Simulation summary

With HISS, we obtain for a neutral vacant Rb site in Rb2TeO2F4 (space group I4/m, #87) (simulation box of 36 atoms) a net spin moment of the cell of 1 μB.
Calculations on a Te substitutional on S in platinum silver sulfide Pt2AgS4 (space group I41/amd, #141) (site fraction 1/16) with DFT-r2SCAN yield a substitution energy of 0.3 eV.
Calculations on a 2D slab of Sb2SeTe2 (space group P21/m, #11) (2 monolayers) with TASK yield an ionization potential of 4.8 eV.
Calculations on the (110) surface plane of intermetallic MgTiZn2 (space group Fm-3m, #225) (6.7 Å slab) with DFT (LDA) yield a density of states within about 0.2 eV of the Fermi level of 0.757 states/eV per atom.
Calculations on intermetallic HfTiCu (space group P4/nmm, #129) with PET-MAD-S 1.6 (machine-learned potential) yield a shear modulus (Hill average) of 57.20 GPa, a Young's modulus (Hill average) of 146.9 GPa, an elastic constant C11 of 176.3 GPa, an elastic constant C12 of 70.45 GPa, an elastic constant C13 of 91.57 GPa and an elastic constant C33 of 160.4 GPa.
With DFT-PBEsol, we obtain for a Zr substitutional on Ti in intermetallic TiV5W2 (space group I4/mmm, #139) (site fraction 1/4) a substitution energy of 0.7 eV.
With DFT (LDA), we obtain for the (110) surface of SrV3O8 (space group C2/m) (4.7 Å film) (remark: doubtful: it includes the strain energy of another functional's geometry) a surface energy of 0.6 J/m².
With DFT (LDA), we obtain for an In substitutional on Sn in SnHf2S3Se3 (space group P3m1, #156) (site fraction 1/4) a computed widest gap near the Fermi level of 0.349 eV and a computed gap between filled and empty levels of 0.000 eV.
Calculations on stannite CdCu2SiTe4 with DFT-HSE06 yield a computed widest gap near the Fermi level of 1.233 eV and a computed gap between filled and empty levels of 1.233 eV.
Calculations on a neutral Si vacancy (next to 3 C) in Si4C3Ge (space group Pmn21) (32-atom cell) with r2SCAN+SOC yield a density of states within about 0.4 eV of the Fermi level of 0.108 states/eV per atom.
Calculations on a neutral In vacancy (next to 2 P and 2 Sb) in In6NPSb4 (space group Pmm2) (24-atom cell) with DFT (LDA) yield a density of states within about 0.4 eV of the Fermi level of 0.412 states/eV per atom.
Calculations on the (10-10) surface plane of Pd6Ge2S (space group P-62m, #189) (6.0 Å slab) with DFT-PBEsol yield a work function of 4.8 eV.
Calculations on the (001) surface plane of intermetallic Co2Cu2Al (space group I4/mmm, #139) (21.3 Å slab) with DFT-HSE06 yield a net magnetic moment of 0.6 μB per atom.
With DFT-r2SCAN, we obtain for a thin (100)-oriented layer of gadolinium vanadium oxide GdVO4 (roughly 7 Å in thickness, outermost O sites occupied by S) a net magnetic moment of 1.2 μB per atom.
With DFT-PBEsol, we obtain for the francium lithium phosphide FrLi2P (space group Pmmn, #59) an elastic Debye temperature of 190.8 K.
Calculations on intermetallic ZrIr5 (space group P2/m, #10) with DFT-PBEsol yield a computed band gap of 0.0 eV.
Calculations on the neutral H interstitial in RuMn2C6N6 (space group P-31m, #162) (simulation box of 30 atoms) with DFT-HSE06 yield a computed widest gap near the Fermi level of 2.431 eV, a computed gap between filled and empty levels of 2.431 eV, a net spin moment of the cell of 1 μB and a largest spin moment on one atom of 4.492 μB.
Calculations on a vanadium substitutional on Ta (site 5 of 7) in tantalum tungsten carbide Ta7WC4 (space group Pm, #6) (site fraction 1/14) with HSE12s yield a density of states within about 0.4 eV of the Fermi level of 0.280 states/eV per atom.
Calculations on the titanium hafnium tantalum selenide TiHf2TaSe8 (space group P2/m, #10) with rVV10 yield a bulk modulus of 38 GPa.
With DFT-r2SCAN, we obtain for a neutral vacant Co site in intermetallic RuCo2CuAl4 (space group R-3m, #166) (32-atom cell, chemical potentials of the pure elements) a formation energy of 0.6 eV.
Calculations on a Cl substitutional on Se (site 2 of 4) in hafnium zirconium tin selenide Hf2ZrSnSe8 (space group P2/m, #10) (site fraction 1/16) with r2SCAN+D3(BJ) (remark: doubtful: it includes the strain energy of another functional's geometry) yield a substitution energy of -1.3 eV.
Calculations on the (100) surface of SrNiGa3 (space group I4mm) (8.5 Å film) with DFT-r2SCAN yield a surface energy of 1.0 J/m².
With rVV10, we obtain for a 2D slab of HgPH3 (space group P21/m, #11) (2 monolayers) a share of 589 nm light that the free film absorbs of 0.000 % and a share of 193 nm light that the free film absorbs of 9.211 %.
Calculations on a Ca substitutional on Ba in barium copper arsenide BaCuAs (space group P213, #198) (site fraction 1/16) with DFT-HSE06 yield a computed widest gap near the Fermi level of 1.268 eV and a computed gap between filled and empty levels of 1.268 eV.
With DFT-r2SCAN, we obtain for ordered In0.375Ga0.375Al0.25P0.25As0.75 (space group C2, #5) a formation energy of -0.5 eV per atom.
Calculations on the gallium aluminum nitride Ga2Al5N7 (space group Imm2, #44) with DFT-PBEsol yield a computed widest gap near the Fermi level of 3.051 eV and a computed gap between filled and empty levels of 3.051 eV.
Calculations on ordered Mg0.5Cd0.5Sn4Te5 (space group P4/m, #83) with DFT (LDA) (remark: doubtful: it includes the strain energy of another functional's geometry) yield a formation energy of -0.3 eV per atom.
Calculations on ordered Mg0.2Zn0.4Hg0.4S0.6Se0.4 (space group C2, #5) with DFT-HSE06 yield a density of 5.594 g/cm³, a mean distance to the nearest neighbour of 2.456 Å, a lattice constant a of 5.781 Å, a lattice constant b of 28.91 Å, a lattice constant c of 5.759 Å and a β of the conventional cell of 90.24 °.
With DFT-r2SCAN, we obtain for Cu substituting for Fe in SrFe2P4 (space group I4/mmm) (1 in 8) (remark: doubtful: the average over energy may be far from the value at the Fermi level itself, and can even change the other way) a density of states within about 0.4 eV of the Fermi level of 0.534 states/eV per atom.
With MS2, we obtain for a Ge substitutional on Ti (site 2 of 2) in Ni3Ti-type Pt3Ti (site fraction 1/12) (remark: doubtful: it includes the strain energy of another functional's geometry) a substitution energy of 2.5 eV.
Calculations on the tantalum cobalt silicide TaCoSi (space group Pnma, #62) with DFT-r2SCAN yield a density of states within about 0.4 eV of the Fermi level of 0.391 states/eV per atom.
Calculations on the (111) surface of Tl2ReCl6 (space group Fm-3m) (16.9 Å film) with DFT-HSE06 (remark: not the ground state) yield a net magnetic moment of 0.3 μB per atom.